{"compound": "1T-niobium disulfide", "system": "Ge incorporated on the S sublattice (GeS), 1 of 18 replaced", "method": "r2SCAN+D3(BJ)", "a-axis lattice constant [Å]": 3.361, "unit-cell edge length c [Å]": 5.797, "relative change in mean atomic volume [%]": -1.917}
{"compound": "ordered HfS0.5Se1.5", "space_group": "P2/m", "system": "As incorporated on the S sublattice (AsS), 1 of 4 replaced", "method": "r2SCAN+D3(BJ)", "a-axis lattice constant [Å]": 6.107, "lattice parameter b [Å]": 3.720, "unit-cell edge length c [Å]": 12.89, "mean dopant–neighbour distance over the 3 closest atoms [Å]": 2.642, "relative change in mean atomic volume [%]": -0.868}
{"compound": "MgAg2TiS4", "space_group": "I-4", "system": "As incorporated on the S sublattice (AsS), 1 of 16 replaced", "method": "HSE", "a-axis lattice constant [Å]": 5.782, "unit-cell edge length c [Å]": 11.07, "mean dopant–neighbour distance over the 4 closest atoms [Å]": 2.559, "relative change in mean atomic volume [%]": 0.858}
{"compound": "Al3PAs2", "space_group": "P63mc", "system": "Si substituting for As (site 1 of 2), 1 in 16", "method": "r²SCAN", "a-axis lattice constant [Å]": 3.953, "unit-cell edge length c [Å]": 19.61, "mean dopant–neighbour distance over the 4 closest atoms [Å]": 2.444, "relative change in mean atomic volume [%]": 0.092}
{"compound": "indium vanadate-I", "system": "Cd incorporated on the In sublattice (Cd_In) (site 1 of 2), 1 of 4 replaced", "method": "HSE", "a-axis lattice constant [Å]": 10.01, "lattice parameter b [Å]": 9.797, "unit-cell edge length c [Å]": 7.052, "mean dopant–neighbour distance over the 6 closest atoms [Å]": 2.304, "relative change in mean atomic volume [%]": 1.039}
{"compound": "cubic barium stannate", "space_group": "Pm-3m", "system": "Lu incorporated on the Sn sublattice (LuSn), 1 of 8 replaced", "method": "r²SCAN", "a-axis lattice constant [Å]": 4.160, "mean dopant–neighbour distance over the 6 closest atoms [Å]": 2.163, "relative change in mean atomic volume [%]": 2.095}
{"compound": "TiW7", "space_group": "P4/mmm", "method": "r²SCAN", "a-axis lattice constant [Å]": 4.474, "unit-cell edge length c [Å]": 6.327}
{"compound": "Rb5NaO2Te", "space_group": "P4/mmm", "method": "r²SCAN", "a-axis lattice constant [Å]": 5.566, "unit-cell edge length c [Å]": 10.37}